Simulation summary

[HSE06+BSE] YInF6 in Fm-3m: Eb^exc of the direct-exciton ground state = 2.388 eV, excitation energy of the lowest-lying bright excitonic state = 6.344 eV, BSE refractive index at 589 nm = 1.482
[r2SCAN] KNa₂Au₃SbP in R3m, under biaxial strain of -1.6% in the (0001) plane: strain along the (0001) plane normal = 1.388 %